Computed values

Crystal & System & Theory & Remark & Si 2p3/2 core ionization energy (relative to the vacuum level of the surface with no adsorbate, calibrated using one experimental peak) [eV] & Si 2p3/2 core-level shift with respect to the substrate line [eV] \\
\hline
clean β-Si$_{3}$N$_{4}$(10$\bar{1}$0) surface & Si atom (bonded to 4 Cl) of intact adsorbed SiCl4, adsorbed at an areal density of 0.76/nm² & HSE06 ΔSCF on r²SCAN+rVV10 geometries & its lab check passed, but had no case like this; at best metastable, as a reacted form is lower; less sure, as electrons probably drifted into a level that the hole pulls down & 110.34 & 2.91 \\